Simulation summary

orthorhombic ordered W₀.₅Mo₀.₅ [Cmme, No. 67], (110) surface, 7.7 Å film
functional: PBEsol
density of states N(E) averaged over approximately E_F ± 0.2 eV: 0.920 states/eV per atom

trigonal indium aluminum gallium telluride In₂AlGaTe₄ [P3m1, No. 156]
functional: PET-OMat-S+D3(BJ) (machine-learned potential)
atomic volume: 32.4 Å3/atom

monoclinic calcium cadmium chloride CaCdCl₄ [C2/m, No. 12], ultrathin sheet, 1 layer
functional: HSE06@PBE
electron affinity: 3.56 eV

monoclinic lithium silver bromide Li₂AgBr₃ [C2/m, No. 12], (010) surface, 6.0 Å film
functional: PBE+D3
electron affinity: 3.43 eV

theta-Al2O3 [C2/m], (100) surface, 5.8 Å film
functional: HSE06@PBE
IP: 8.37 eV

trigonal copper scandium gallium oxide Cu₂ScGaO₄ [P3̄m1, No. 164], Cd at the Sc position, 1 in 4
functional: PBE
ΔE_sub: 7.22 eV

trigonal Al3 As2 Sb1 [P3m1, No. 156], (112̄0) surface, 4.1 Å film
functional: PBEsol
E_surf: 0.58 J m-2

Ge3Si [C2/m], (110) surface, 3.8 Å film, hydrogen-capped
functional: PBEsol
γ (relative to bulk and molecular H₂): 0.342 J m-2

trigonal Hg2 S3 Se1 Zn2 [P3m1, No. 156], neutral Se antisite on the Hg site (next to 3 S and 1 Se), 32-atom cell
functional: PBEsol
average outward movement of the atoms coordinating the defect site: -0.005 Å
largest displacement magnitude among host-lattice atoms: 0.679 Å

rhombohedral As2 Pb1 Si1 [R3m, No. 160], ultrathin sheet, 1 layer
functional: PBE+D3(BJ)
⟨d_NN⟩: 2.460 Å
vertical distance between the top and bottom atoms: 4.870 Å
a: 3.899 Å

trigonal tin silicide SnSi₂ [P3m1, No. 156], neutral vacancy on the Sn sublattice (site 1 of 4), 36-atom cell, Sn-rich
functional: rSCAN
remark: doubtful: it includes the strain energy of another functional's geometry
formation enthalpy: 2.96 eV

hexagonal Co₃Ga intermetallic [P6₃/mmc, No. 194], (0001) surface, 8.1 Å film
functional: PBEsol
⟨d_NN⟩: 2.435 Å
geometric slab thickness excluding atomic radii: 6.487 Å
minimum nearest-neighbour distance: 2.414 Å

Ti2Ni2GeSi [Pmn21]
functional: PBE
a: 3.707 Å
unit-cell parameter b: 6.222 Å
unit-cell edge length c: 7.096 Å
density: 6.369 g/cm^3
⟨d_NN⟩: 2.422 Å
minimum nearest-neighbour distance: 2.323 Å

SnGe7 [Amm2], neutral Ge vacancy (site 3 of 5), 32-atom cell, Sn-rich
functional: r2SCAN
formation enthalpy: 1.63 eV

hexagonal Mo1 Nb1 S2 Se2 [P6̄m2, No. 187], neutral vacancy on the Mo sublattice, 24-atom cell
functional: PBE
density of states N(E) averaged over approximately E_F ± 0.4 eV: 0.706 states/eV per atom

tetragonal barium copper arsenide BaCu₂As₂ [I4/mmm, No. 139], (101) surface, 11.8 Å film
functional: PBE
workfunction: 4.37 eV